{"formula": "Sr₂Au₅Zn₅", "sg": "Pmmm", "case": "(013) face", "xc": "r2SCAN", "surface energy [J/m2]": 0.87}